GaN3 [I4/mcm] by DFT-HSE06 → calculated Eg (direct) 1.99 eV, calculated band gap including spin-orbit coupling 1.29 eV, ρ 3.03 g/cm³, energy relative to competing phases 935 meV per atom
Cu2SO4 [Fddd], temperature: 600, bands: hse06, carriers: holes, doping: 19 by AMSET without the carriers' screening of phonons (r2SCAN's bands fitted to HSE06's, with spin-orbit coupling) → hole mobility at 600 K (AMSET) 0.0 cm²/Vs, hole mobility μh at 600 K along the second-highest-mobility axis (AMSET) 0.0 cm²/Vs, polar optical phonon (POP) fraction of intrinsic hole scattering at 600 K 92 %, hole POP scattering rate at 600 K (undoped crystal) 1301.4 per ps, μp from AMSET at 600 K and 10¹⁹ holes/cm³ 0.0 cm²/Vs, σ (p = 10¹⁹ cm⁻³, 600 K, AMSET) 0.00 S/cm